Calculated properties

Calculations on Sc on Zr's site next to Sc on Zr's site in monoclinic ZrO2 [P21/c] (charge -1, spin 1/2, about C1 symmetry, nucleus: Zr with 7 O at 2.05 to 2.24 Å, 2.24 Å from the atom with the most spin) with DFT-HSE06 (remark: this charge is never the stable one; the isotropic part is numerically unsure by about 3 MHz; the isotropic part lacks core polarization) yield an a_iso(⁹¹Zr) of 9.59 MHz.